Simulation summary

| Formula | Method | Remark | Schottky barrier height for electrons [eV] | Schottky barrier height for holes [eV] |
|---|---|---|---|---|
| film of Yb on In2AsP(110) | r²SCAN with HSE06 band edges | this method failed a lab check: a barrier's change between two contacts on one III–V crystal; this method failed a lab check: a barrier's change between two nitrides or other such compounds on Si or Ge | -0.356 | 1.11 |
| film of PtSi on Si(100), with segregated In | r²SCAN with HSE06 band edges | this method failed a lab check: a barrier's change on adding atoms | 0.779 | 0.340 |
| C49 ZrSi2(010) deposited on cubic BaF2(111) | r²SCAN+rVV10 with HSE06 band edges | this method failed a lab check: a barrier's change between two metals on one substrate | 1.90 | 6.93 |
| trigonal Ta2C(01-11) deposited on monoclinic CaGa4O7(110), fit 2 | r²SCAN+rVV10 with HSE06 band edges | this method failed a lab check: a barrier's change between two metals on one substrate | 0.647 | 3.84 |